DFT results

Within DFT-HSE06, Mg2CdSeS2 (Cmc2_1, no. 36) is found to have a calculated energy gap of 3.44 eV.
Within r2SCAN+rVV10, LiZn2AlTe4 (I-42m, no. 121) is found to have a calculated energy gap of 2.17 eV.